DFT results

Co3Cu in Pmmm, orthorhombic / PW91 / density of states within about 0.2 eV of the Fermi level 1.086 states/eV per atom / mean Fermi velocity 2.837 10⁵ m/s / spin polarisation near the Fermi level -72.71 % / largest spin moment on one atom 1.647 μB
ordered Zr0.2Ti0.8N in C2/m, monoclinic, uniaxial strain ∥ [010]: -1% / r2SCAN / density of states within about 0.2 eV of the Fermi level 0.393 states/eV per atom
AlB3N3P in P3m1, trigonal / LDA / density of states within about 0.2 eV of the Fermi level 0.101 states/eV per atom
CoInSn2 in P-6m2, hexagonal / LDA (remark: doubtful) / density of states within about 0.2 eV of the Fermi level 0.723 states/eV per atom
TiAl3O6 in R3 / rev-vdW-DF2 / density of states within about 0.2 eV of the Fermi level 0.475 states/eV per atom / spin polarisation near the Fermi level 100 % / largest spin moment on one atom 0.866 μB
MnPd in P63/mmc, hexagonal / PBE (remark: not the ground state) / density of states within about 0.2 eV of the Fermi level 0.666 states/eV per atom / mean Fermi velocity 4.842 10⁵ m/s / spin polarisation near the Fermi level -47.96 % / largest spin moment on one atom 3.825 μB / Drude plasma energy (mean over directions) 5.742 eV / Drude plasma energy (in the basal plane) 5.589 eV; vs lab value: MnPd (CuAuI type, P4/mmm): ordered moment = 4.4 μB (for Mn, 298 K, neutron diffraction)
CoPt2Ni in Cmmm, orthorhombic, -1% isotropic strain within the (010) plane / PBE / density of states within about 0.2 eV of the Fermi level 1.263 states/eV per atom / mean Fermi velocity 3.004 10⁵ m/s / spin polarisation near the Fermi level -65.70 % / largest spin moment on one atom 1.928 μB / energy relative to the unstrained cell 2.338 meV/atom / mean in-plane stress, positive in tension -3.044 GPa
Ti4VCN4 in Immm, orthorhombic, -0.5% isotropic strain within the (001) plane / LAK / density of states within about 0.2 eV of the Fermi level 0.446 states/eV per atom